{"compound": "La2Y2Ge2O", "space_group": "I4/mmm", "method": "SevenNet-l3i5 (machine-learned potential)", "remark": "without LO-TO splitting", "top zone-centre optical mode [1/cm]": 331}
{"compound": "KNa2As", "space_group": "Fm-3m", "method": "PBEsol+D3(BJ)", "remark": "without LO-TO splitting", "top zone-centre optical mode [1/cm]": 186}
{"compound": "ordered YCuGe0.5Sn0.5", "space_group": "P-6m2", "method": "r²SCAN", "remark": "without LO-TO splitting", "top zone-centre optical mode [1/cm]": 240}
{"compound": "η-AuSn4", "space_group": "Ccce", "system": "+0.8% uniaxial strain along [100]", "method": "GGA-PBEsol", "remark": "without LO-TO splitting", "top zone-centre optical mode [1/cm]": 140}